{"formula": "MgO", "sg": "Fm-3m", "case": "Na on Mg's site next to Na on Mg's site, charge -1, spin 1/2, about C2v symmetry, nucleus: Mg with 6 O at 2.07 to 2.19 Å, 4.49 Å from the atom with the most spin, mean of 2 alike", "xc": "DD-PBE0 on HSE06 geometries", "remark": "HSE06, which gave the structure, may spread the hole too far; the isotropic part lacks core polarization", "isotropic hyperfine constant a(²⁵Mg) [MHz]": 0.73, "b(²⁵Mg) = (A∥ − a)/2 [MHz]": -0.18}